Computed values

- Cu10PtAg (I4/mmm): r2SCAN+SOC formation energy 0.01 eV per atom